Compound & Case & Method & Remark & Quadrupole coupling C_Q of ¹⁷O [MHz] & Field-gradient asymmetry η \\
\hline
InGaZnO4 with an amorphous structure & O atom (bonded to 2 In and 1 Ga at 1.97 to 2.08 Å), defect-free, melt-quenched sample 2 & r2SCAN & such values missed their lab check; a learned potential made the glass & 3.50 & 0.49 \\